Calculated properties

Calculations on Ru5TaZr4 (P4/mmm) with r²SCAN yield a C11 of 339 GPa, a C12 of 145 GPa, a C13 of 133 GPa, a C33 of 343 GPa, a C44 of 71.8 GPa and a C66 of 71.0 GPa.